Formula & Space group & Method & Shear modulus μ [GPa] & Young's modulus [GPa] \\
\hline
Co3 H1 & P6$_{3}$/mmc, hexagonal & r2SCAN & 117 & 299 \\
Mg1 Mn1 N2 & R-3m, rhombohedral & r2SCAN & 173 & 411 \\
Ce2Co2Ge2C & C2/m & r2SCAN & 56 & 138 \\
As2 Sc1 Ti2 Zr1 & I4mm, tetragonal & r2SCAN & 79 & 196 \\
Ca1 Na1 Pt4 & F-43m, cubic & r2SCAN & 70 & 180 \\
Hg1 La3 O2 & Immm, orthorhombic & r2SCAN & 32 & 84 \\
Pm1 Se1 & P6$_{3}$/mmc, hexagonal & r2SCAN+rVV10 & 40 & 102 \\
Ba3V4O13 & C2/c & r2SCAN+U & 15 & 41 \\
Li1 Lu1 S2 & R-3m, rhombohedral & r2SCAN & 35 & 87 \\
Be3 Ni2 Zr1 & P6/mmm, hexagonal & r2SCAN+rVV10 & 89 & 226 \\
Cd3 Mg1 Te4 & P-43m, cubic & r2SCAN+rVV10 & 13 & 36 \\
In4 Li1 Zr3 & P4/mmm, tetragonal & PBEsol & 48 & 120 \\
Ca2 Ge2 K2 O7 & P-31m, trigonal & r2SCAN & 45 & 115 \\
L12 MnPt3 & Pm-3m & r2SCAN & 94 & 247 \\
Ga1 Mg1 Pd6 & Cmmm, orthorhombic & r2SCAN & 44 & 120 \\
CaNi2Cu3 & P6/mmm & r2SCAN & 57 & 147 \\
Ag1 Ga1 Li2 & F-43m, cubic & r2SCAN & 28 & 72 \\
SrHf3N4 & P63/mmc & r2SCAN & 146 & 357 \\
beta-zirconium monosilicide & Cmcm, orthorhombic & r2SCAN & 98 & 242 \\
SrCa(O2)2 & C2 & r2SCAN & 39 & 102 \\
LiVO$_{3}$ (lithium metavanadate) & R3c, rhombohedral & r2SCAN & 46 & 121 \\
Sb1 Sn3 Y2 & Amm2, orthorhombic & r2SCAN+rVV10 & 42 & 104 \\
Ca1 S2 Se2 Y2 & P2/m, monoclinic & r2SCAN+rVV10 & 34 & 83 \\
Ca3Ni4As4 & Immm & r2SCAN & 64 & 158 \\